Calculations on ZnOHF [R3m] with r²SCAN+rVV10 yield an E_form of -1.82 eV atom⁻¹. With PBE, we obtain for demartinite (K2SiF6) an E_form of -3.14 eV atom⁻¹. As measured, K2SiF6 (Fm-3m) has a formation enthalpy of -2956 kJ/mol (298 K). With r²SCAN+rVV10, we obtain for SnMgCs2Te4 [I-42m] an E_form of -0.95 eV atom⁻¹. With PBE, we obtain for Pb7S2I10 [Pm] an E_form of -0.60 eV atom⁻¹.